First-principles data

| formula | case | theory | remark | static electronic polarizability (α_xx + α_yy + α_zz)/3 [Å³] |
|---|---|---|---|---|
| gaseous MgCp(CF3) | name: (cyclopentadienyl)(trifluoromethyl)magnesium | ωB97M-V without VV10//ωB97X-D3(BJ) | not checked against measurements | 13.2 |